Simulation summary

Compound; Symmetry; System; Functional; Formation energy from the elements [eV per atom]
Bi2SiO5; No. 36; -; r²SCAN+rVV10; -2.05
Ti2Fe3Al; No. 194; -; DFT-r2SCAN; -0.31
LuZrHgGa2; No. 26; -; DFT-PBE; -0.48
BaCaFe4O7; No. 9; -; r²SCAN+U; -2.11
AgCu(NO2)2; No. 12; -; DFT-r2SCAN; -0.19
Ba3Sr2F10; No. 166; -; DFT-r2SCAN; -4.19
Be3O2F2; No. 36; -; r²SCAN+rVV10; -3.21
AgCo2Cl6; No. 12; -; r²SCAN+U; -0.86
LaIrP; No. 109; -; DFT-PBE; -1.19
CsRuO3; Pbcm; -; DFT-r2SCAN; -1.20
VNi3Al2; No. 164; -; DFT-r2SCAN; -0.49
Ba2PdH6; No. 64; -; DFT-r2SCAN; -0.57
ThGe2O6; No. 193; -; DFT-r2SCAN; -2.60
KNaLiP; F-43m; -; DFT-r2SCAN; -0.45
Ti6Mn7H2; No. 12; -; DFT-r2SCAN; -0.17
CeSi5; No. 71; -; DFT-PBE; -0.25
6R-CaGe2; R-3m; -; DFT-r2SCAN; -0.56
BaCdPb; No. 186; -; DFT-r2SCAN; -0.61
Rb2VO3; No. 11; -; r²SCAN+U; -2.18
LiTlMgTe2; No. 119; -; HSEsol; -0.81
Na2AgCl3; No. 164; -; r²SCAN+rVV10; -1.65
CoGaAl2O6; R3; no spin; r²SCAN+U; -2.52
Na2Li3AuS3; Aem2; -; DFT-r2SCAN; -1.18
TiBO3; C2/c; -; r²SCANh; -2.94
Ba4As2O; No. 39; -; r²SCANh; -1.80
LiCo2Se2; No. 164; -; DFT-r2SCAN; -0.47
Sc5VC4F4; No. 156; -; r²SCAN+rVV10; -2.10
LiBaSrPt3; No. 160; -; r²SCAN+rVV10; -0.77
RbMo3Se3; No. 176; -; DFT-r2SCAN; -0.86
PbHfS3; No. 62; -; DFT (LDA); -1.19
Tb2Cl5F; No. 6; -; vdW-DF-cx; -2.75
AgFeBr4; I-4; -; r²SCAN+rVV10; -0.59